compound  theory  E_f (relative to the atom in c-Si) [eV]  hop reaction energy (EFS − EIS) [eV]
Si migration along O-Si⁴⁺-O at the Si(111)/SiO2 interface (model A, around site 1, Si-O-Si angles 117° and 117°)  PET-MAD (a learned potential)  3.83  -1.12